Crystal	Case	Theory	Nearest surface Ru distance from adsorbate N [angstrom]	Maximum C–C bond distance in the adsorbate [angstrom]	C–N bond length in the adsorbate [angstrom]
(CH3)3CNH2 on Cl-precovered Ru(0001) (5.9 Cl/nm²)	surface cell area 1.02 nm²	rev-vdW-DF2	2.29	1.54	1.52